Computed values

## monoclinic As₇B₃Ga₄ [Cm], neutral vacancy on the As sublattice (site 6 of 7), 42-atom host supercell
r2SCAN results
calculated gap between filled and empty levels: 0.000 eV